Computed values

formula; method; remark; adsorption free energy in the harmonic approximation at 200 °C and 10 Pa [eV]; adsorption free energy in the harmonic approximation at 300 °C and 10 Pa [eV]; adsorption free energy in the harmonic approximation at 400 °C and 10 Pa [eV]
adsorbed BH2N(CH3)2 on Mo(321); rev-vdW-DF2; this method missed its lab check on binding energies; -1.03; -0.76; -0.49
MoOBr adsorbed on Si-terminated tetragonal MoSi2(112); optB88-vdW//rev-vdW-DF2; the same calculation in rev-vdW-DF2 missed its lab check on binding energies; -4.17; -3.87; -3.58
adsorbed CH3 on Ru(10-11); rev-vdW-DF2; this method missed its lab check on binding energies; -1.45; -1.20; -0.96
CH3F/β-Mo2N(001) (mixed Mo/N termination); r2SCAN+rVV10//rev-vdW-DF2; the same calculation in rev-vdW-DF2 missed its lab check on binding energies; 0.47; 0.68; 0.88
TiBr4(ads) on TiSi2(021) (C49 structure, Si termination, a < c < b); r2SCAN+rVV10//rev-vdW-DF2; "the same calculation in rev-vdW-DF2 missed its lab check on binding energies; some starts fell apart, so it may be short-lived"; 0.74; 0.99; 1.24
AlH3(N(CH3)3)* on Rh(111); RPBE//rev-vdW-DF2; the same calculation in rev-vdW-DF2 missed its lab check on binding energies; -1.54; -1.28; -1.02
adsorbed CH4 on Si-terminated CoSi2(111); r2SCAN+rVV10//rev-vdW-DF2; the same calculation in rev-vdW-DF2 missed its lab check on binding energies; 0.63; 0.77; 0.91